Simulation summary

r2SCAN + harmonic transition-state theory gives N migration by the interstitial mechanism in TaSi2 in P6222 (in the fastest direction, within the (001) plane, under 1 bar each of NH3 and H2, as if the solution stayed dilute and no compound formed) (remark: not checked against measurements; a lower path may have been missed) a log10 P (permeability in atoms/m/s, T = 100 °C) of -22.7, a log10 P (permeability in atoms/m/s, T = 400 °C) of -2.2 and a log10 P (permeability in atoms/m/s, T = 800 °C) of 7.6.